monoclinic hafnium dioxide, substitutional vanadium impurity at the Hf site, charge -1, spin 1, about C1 symmetry, nucleus: V with 7 O at 2.02 to 2.30 Å, part of the defect and with the most spin; PBEsol on HSE06 geometries (remark: transition-metal guests' couplings missed their lab check; the orbital term is left out, and may be large); ⁵¹V isotropic HFCC -123 MHz; ⁵¹V anisotropic hyperfine coupling constant b (A∥ = A_iso + 2b) 22.9 MHz
rutile titania (space group P4_2/mnm, #136), substitutional vanadium impurity at the Ti site, charge -1, spin 1, about D2h symmetry, nucleus: V with 6 O at 2.00 to 2.01 Å, part of the defect and with the most spin; DD-PBE0 on HSE06 geometries (remark: transition-metal guests' couplings missed their lab check; the orbital term is left out, and may be large); ⁵¹V isotropic HFCC -112 MHz; ⁵¹V anisotropic hyperfine coupling constant b (A∥ = A_iso + 2b) 29.4 MHz
4H-carborundum (space group P6_3mc, #186), complex formed by interstitial H and a substitutional vanadium impurity at the Si site, 4H polytype, charge -2, spin 1, on the quasi-cubic site of Si, about Cs symmetry, nucleus: V with 1 H at 1.70 Å and 4 C at 2.05 to 2.10 Å, part of the defect and with the most spin; DD-PBE0 on HSE06 geometries (remark: transition-metal guests' couplings missed their lab check; the orbital term is left out, and may be large); ⁵¹V isotropic HFCC -71.2 MHz; ⁵¹V anisotropic hyperfine coupling constant b (A∥ = A_iso + 2b) 9.79 MHz